Computed values

[r2SCAN+U] Cu2Ta4O11 [R-3c]: mass per unit volume = 8.34 g/cc, decomposition energy (negative if stable) = 74 meV atom⁻¹
[r²SCAN] tetragonal As3Ba2Ca2F5Zn3 [P4/nmm, tetragonal]: mass per unit volume = 5.15 g/cc, decomposition energy (negative if stable) = 36 meV atom⁻¹, cohesive energy = 4.22 eV per atom
[r²SCAN] tetragonal dizirconium silicide [I4/mcm, tetragonal]: mass per unit volume = 6.01 g/cc, cohesive energy = 6.18 eV per atom, electronic density of states at the Fermi level N(E_F) = 0.439 per eV per atom; vs measured: density = 5.99 g/cm³ (tetragonal, theoretical density)
[r2SCAN+rVV10] LiSnBi3 [P21/m]: mass per unit volume = 8.57 g/cc, cohesive energy = 2.66 eV per atom, electronic density of states at the Fermi level N(E_F) = 0.222 per eV per atom
[r2SCAN+rVV10] chalcopyrite GeSb2Zn [I-42d, tetragonal]: mass per unit volume = 5.65 g/cc, decomposition energy (negative if stable) = 15 meV atom⁻¹, cohesive energy = 2.86 eV per atom
[r²SCAN] tetragonal Ga5LuNd2O12 [I4122, tetragonal]: mass per unit volume = 6.95 g/cc, decomposition energy (negative if stable) = 4 meV atom⁻¹
[r²SCAN] tetragonal Mo14Nb17O16 [P4/mmm, tetragonal], spin polarization neglected: mass per unit volume = 8.30 g/cc, cohesive energy = 6.45 eV per atom, electronic density of states at the Fermi level N(E_F) = 0.423 per eV per atom
[r²SCAN] monoclinic AsS2Tl [Cc, monoclinic]: mass per unit volume = 5.36 g/cc, decomposition energy (negative if stable) = 36 meV atom⁻¹, cohesive energy = 3.01 eV per atom; vs measured: AsS2Tl (lorandite, P21/c): density = 5.5 g/cm³